DFT results

hexagonal SSn (No. 186) was studied in r2SCAN+rVV10, where its plasma frequency equals 0.28 eV, its r.m.s. Fermi speed equals 2.13 ×10⁵ m/s, its minimum unscreened plasma frequency equals 0.22 eV, its max. plasma freq. equals 0.37 eV and its ρλ product along the best axis equals 869 ×10⁻¹⁶ Ω m².